Computed values

Ca4SeTe3 (Cmmm) | HSE06 | lowest optical phonon at the zone centre (negative if imaginary): 61.04 cm⁻¹
BeCuAgGeS4 (I-4), on the lattice of BeCuAgGeSe4 | PBEsol (remark: without LO-TO splitting) | highest zone-center phonon: 417 cm-1
V3Se2 (I4/mmm) | HSE06+D3(BJ) | volume: 14.8 Å³/atom
K2CrOCl5 (Cm) | vdW-DF-cx (remark: doubtful) | hole mass (harmonic mean over directions): 8.001 m_e